First-principles data

With LAK on r²SCAN geometries, we obtain for an O atom (bonded to 1 In and 2 Ga; 2.90 Å from the defect) at an O vacancy (charge +2; the missing O was bonded to 2 In and 1 Ga; nearest metals In at 2.2 Å, Ga at 2.3 Å, In at 2.4 Å, In at 3.3 Å and Ga at 3.6 Å) in a-InGaZnO4 (low density, 5.53 g/cc) (remark: such values missed their lab check; a learned potential made the glass) a NQCC C_Q for ¹⁷O of 5.34 MHz.